First-principles data

Task: estimate the r²SCAN result for Sn_Si (8-fold site) in Ca5Si3 (Fmmm) (1/12 substitution).
Answer: substitution energy E_sub -0.95 eV

Task: estimate the MACE-MPA-0 (machine-learned potential) result for Al_Ge in W2MoGeSi5 (P1) (1/4 substitution).
Answer: substitution energy E_sub -0.48 eV

Task: estimate the PET-MAD-S 1.6 (machine-learned potential) result for In_Si (site 1 of 2) in TiNiSi2 (Pmm2) (1/16 substitution).
Answer: substitution energy E_sub 1.13 eV

Task: estimate the GGA-PBEsol result for N substituting for O in ZnCr2O4 (I41/amd) (1 in 16) (remark: doubtful: it includes the strain energy of another functional's geometry).
Answer: substitution energy E_sub 3.02 eV

Q: What does MACE-MPA-0+D3(BJ) (machine-learned potential) give for Si_Ga (site 4 of 4) in ordered GaTe0.75S0.25 (P1) (1/16 substitution)?
A: The substitution energy E_sub is 0.74 eV.

Q: What does GGA-PBEsol give for I_Se in Se (P3121) (1/27 substitution)?
A: The substitution energy E_sub is 0.75 eV.

Q: What does PBE+D3(BJ) give for Cl substituting for Se in 2H-WSe2 (P63/mmc) (under +4.5% of biaxial strain in the (0001) plane, 1 in 16)?
A: The substitution energy E_sub is 1.06 eV.

Task: estimate the GGA-PBE result for In_Si in hexagonal WSi2 (1/18 substitution).
Answer: substitution energy E_sub 2.04 eV

Task: estimate the PBE+D3(BJ) result for Sc substituting for Nb in TaNbS2Se2 (P-6m2) (1 in 4).
Answer: substitution energy E_sub -0.44 eV

Q: What does r²SCAN give for Cd_In (next to 6 In and 6 Ti) in ZrTiInN (P-6m2) (1/8 substitution)?
A: The substitution energy E_sub is 0.31 eV.

Task: estimate the GGA-PBE result for Ge_In in InAl2GaO6 (R3) (1/4 substitution).
Answer: substitution energy E_sub 1.54 eV

Q: What does r2SCAN+D3(BJ)-ATM give for In_Zn in Zn4SnSiO8 (I-4) (1/8 substitution) (remark: doubtful: it includes the strain energy of another functional's geometry)?
A: The substitution energy E_sub is 1.03 eV.

Q: What does PET-OMat-S (machine-learned potential) give for Ti substituting for Ga in GaAlO3 (R3c) (1 in 8)?
A: The substitution energy E_sub is -2.35 eV.

Task: estimate the MACE-MPA-0 (machine-learned potential) result for In_Sn in SnGe2Se2Te (P3m1) (1/4 substitution).
Answer: substitution energy E_sub 0.02 eV

Task: estimate the vdW-DF2 result for N_O in Ba2ZrTiO6 (Fm-3m) (1/24 substitution) (remark: doubtful: it includes the strain energy of another functional's geometry).
Answer: substitution energy E_sub 5.22 eV

Q: What does MACE-MPA-0 (machine-learned potential) give for Ru substituting for Fe in FeNi2 (I4/mmm) (1 in 9)?
A: The substitution energy E_sub is 0.49 eV.